Calculated properties

yttrium- and scandium-doped Pca2_1 HfO2 with the two dopants on 6.25% and 6.25% of the cation sites respectively and 3.12% of the O sites vacant for charge compensation, σ = 0, one Hf28Y2Sc2O62 SQS supercell, coherent polarization reversal with polar/spacer layer exchange; r2SCAN meta-GGA (remark: the same calculation in r2SCAN+rVV10 missed its lab check; real films switch at far lower fields); homogeneous-switching coercive field from the path's steepest slope, forward: 10.2 MV/cm; backward-switching intrinsic E_c, from the steepest gradient of the energy–polarization path: 8.4 MV/cm
wurtzite GaN alloyed with Sr and Sn at 8.33% and 8.33% of the cation sites, respectively, stress-free, single Ga40Sr4Sn4N48 special quasirandom structure, collective polarization reversal through the hexagonal-BN-like intermediate; DFT (PBEsol) (remark: the same calculation in r2SCAN+rVV10 missed its lab check; real films switch at far lower fields); homogeneous-switching coercive field from the path's steepest slope, forward: 37.6 MV/cm; backward-switching intrinsic E_c, from the steepest gradient of the energy–polarization path: 34.8 MV/cm